Formula & Theory & Remark & Reacting Pt-F bond length in reactant 1 [Å] & Mayer bond order (MBO) of the reactive Pt–F bond in the first reactant & Hirshfeld stockholder charge of the first reactant's platinum atom [e] \\
\hline
gas-phase ligand exchange between PtHF5 and BH3 to form PtH2F4 and BH2F & ωB97X-D3(BJ) & a species has a lower, rearranged form & 1.86 & 0.86 & 0.90 \\